{"compound": "monoclinic Fe2Ni3Pt2", "space_group": "No. 12", "method": "r2SCAN meta-GGA", "abs(m_spin) on Fe (SOC) [μB]": 3.18, "abs(m_spin) on Ni (SOC) [μB]": 0.80, "abs(m_spin) on Pt (SOC) [μB]": 0.39, "total spin magnetic moment with spin-orbit coupling [μB per formula unit]": 9.11}
{"compound": "trigonal InNb6S8", "space_group": "No. 147", "method": "r2SCAN meta-GGA", "average Bader volume per In atom [Å^3]": 27.2, "average Bader volume per Nb atom [Å^3]": 13.3, "average Bader volume per S atom [Å^3]": 21.0}